Computed values

addition channel of the gas-phase VOCl3 + SiH4 reaction leading to VH(SiH3O)Cl3 by ωB97X-D3(BJ) → Hirshfeld charge of the vanadium atom in the product 0.40 e, Hirshfeld charge of the silicon atom in the product 0.43 e
the gas-phase addition VOCl3 + NH3 → V(NH2)(OH)Cl3 by ωB97X-D3(BJ) → Hirshfeld charge of the vanadium atom in the product 0.44 e